Task: estimate the MS1 result for Ni3Fe8Mn (Pmmm).
Answer: formation energy 0.0 eV/atom

Task: estimate the DFT (LDA) result for Ni2ZrMgSb2 (R3m).
Answer: formation energy -0.6 eV/atom

Task: estimate the DFT-PBEsol result for Ag7Nb (Fm-3m).
Answer: formation energy 0.3 eV/atom

Task: estimate the hybrid DFT (HSE06) result for In2Ca3O6 (I4/mmm).
Answer: formation energy -2.2 eV/atom

Task: estimate the DFT (LDA) result for Ba3As2S8 (P-3m1) (remark: doubtful: it includes the strain energy of another functional's geometry).
Answer: formation energy -1.2 eV/atom

Q: What does hybrid DFT (HSE06) give for MnIrCoGe (F-43m)?
A: The formation energy is -0.5 eV/atom.

Task: estimate the DFT (LDA) result for RhAgGeS4 (Imma) (remark: doubtful: it includes the strain energy of another functional's geometry).
Answer: formation energy -0.6 eV/atom

Q: What does N12 give for Sn3Pb4Se2Te5 (R3m) (remark: doubtful: it includes the strain energy of another functional's geometry)?
A: The formation energy is -0.3 eV/atom.